Compound, System, Method, Remark, Result
OH-bearing amorphous HfO₂ with 6.7 OH per nm², "recoil ejection of Hf(OH) from the surface, recoil group: whole Hf(OH), direction: outward normal, Hf-O bonds to surface: 5, depth of group's Hf below highest atom: 3.64 Å, cell: 1.19 nm², temperature: 0 K", r2SCAN+rVV10 on r2SCAN geometries, not checked against measurements; a learned potential made the glass, frozen-atom removal energy (to take neutral Hf(OH) far away with every atom frozen) 20.29 eV
"Si(100)-(2×1), with one H on each dimer atom, then modified (added HF: 0.8 per nm²)", "recoil ejection of H from the surface, kick along the outward normal to the H atom, which has 1 H-Si bond to the surface and lies 0.01 Å below the highest atom, 1.18 nm² cell at 0 K", PBEsol on r2SCAN geometries, the same calculation in r2SCAN missed its lab check on differences between elements' cohesive energies, frozen-atom removal energy (to take neutral H far away with every atom frozen) 3.51 eV